First-principles data

Crystal & Symmetry & System & Functional & Remark & Formation energy per atom [eV per atom] \\
\hline
GeInLa$_{3}$ & Fmmm, No. 69 & - & r2SCAN & - & -0.70 \\
Ag$_{2}$Pt & P2/m, No. 10 & - & MS-B86bl & doubtful: it includes the strain energy of another functional's geometry & 0.01 \\
Ba$_{2}$O$_{8}$SrV$_{2}$ & R$\bar{3}$m, No. 166 & - & PBEsol & - & -2.87 \\
Al$_{2}$CV$_{3}$ & P4$_{1}$32, No. 213 & - & LDA & doubtful: it includes the strain energy of another functional's geometry & -0.45 \\
Br$_{2}$Cs$_{2}$I$_{4}$Th & I4/mmm, No. 139 & - & HSE06 & - & -1.81 \\
BiHf$_{4}$Ni$_{4}$Sb$_{3}$ & Fmm2, No. 42 & - & HSE06+D3(BJ) & doubtful: it includes the strain energy of another functional's geometry & -0.43 \\
Lu$_{2}$O$_{7}$Zr$_{2}$ & C2/m, No. 12 & - & r²SCAN+D3(BJ)-ATM & - & -3.70 \\
InNTi$_{2}$ & R3m, No. 160 & - & r²SCAN+SOC & doubtful: it includes the strain energy of another functional's geometry & -1.20 \\
ordered GeS$_{1.5}$Te$_{0.5}$ & - & 2D sheet & HSE06 & doubtful: it includes the strain energy of another functional's geometry & -0.09 \\
ScSe$_{5}$ & Cmcm, No. 63 & - & HSE06+D3(BJ) & doubtful: it includes the strain energy of another functional's geometry & -0.67 \\
ZrSnS2Se2 & Pmn21 & sheet, 1 layer & PBEsol & doubtful: it includes the strain energy of another functional's geometry & -0.85 \\
Ag$_{3}$Cu$_{2}$ & I4/mmm, No. 139 & - & optPBE-vdW & doubtful: it includes the strain energy of another functional's geometry & 0.06 \\